Calculated properties

According to ωB97M-V//ωB97X-D3(BJ), gaseous SiF3 (name: silicon trifluoride) has a Si 3s share of the extra electron's orbital in the relaxed anion of 45 %, a Si 3p share of the extra electron's orbital in the relaxed anion of 28 %, a F 2p share of the extra electron's orbital in the relaxed anion of 20 %, a share of the extra electron's orbital in the relaxed anion that lies outside the free atoms' occupied shells of 6 % and a root-mean-square radius of the extra electron's orbital in the relaxed anion of 1.6 Å.